Ba₂Cu₂Cd₂S₅ [#12], -1% uniaxial deformation along [001] | DFT-r2SCAN | first-shell Cu bond distance (max.) 2.293 Å | average strain perpendicular to the loading direction 0.227 %
RbTlCuAuI₄ [#5], +0.5% uniaxial deformation along [100] | DFT-HSE06 | first-shell Cu bond distance (max.) 2.827 Å | average strain perpendicular to the loading direction -0.154 %
CuCrO₂ [#63], -1.5% uniaxial deformation along [100] | DFT-PBEsol | first-shell Cu bond distance (max.) 1.837 Å | average strain perpendicular to the loading direction 0.316 %
Cu₂GeS₃ [#44], -2.25% uniaxial deformation along [010] | DFT-r2SCAN | first-shell Cu bond distance (max.) 2.294 Å | average strain perpendicular to the loading direction 0.657 %
RhCuTe4 [P2/m], -1.6% uniaxial strain along [100] | DFT-r2SCAN | first-shell Cu bond distance (max.) 3.094 Å | average strain perpendicular to the loading direction 0.214 %
GeCu2O4 [C2/c], -1.2% uniaxial strain along [100] | DFT-HSE06 | first-shell Cu bond distance (max.) 1.933 Å | average strain perpendicular to the loading direction 0.851 %
BaLaCuO4 [I4mm] | DFT-r2SCAN (remark: doubtful: two programs disagree under PBEsol) | first-shell Cu bond distance (max.) 2.281 Å
KLiCu₂Br₄ [#23], -1% uniaxial deformation along [010] | DFT-HSE06 | first-shell Cu bond distance (max.) 2.696 Å
Cu2SnTe3 [Imm2], +2% biaxial strain in the (010) plane | DFT-r2SCAN | first-shell Cu bond distance (max.) 2.606 Å | strain perpendicular to the (010) plane -1.340 %
CuSi₂P₃ [#44], under biaxial strain of -2% in the (100) plane | DFT-r2SCAN | first-shell Cu bond distance (max.) 2.236 Å | strain perpendicular to the (100) plane 1.377 %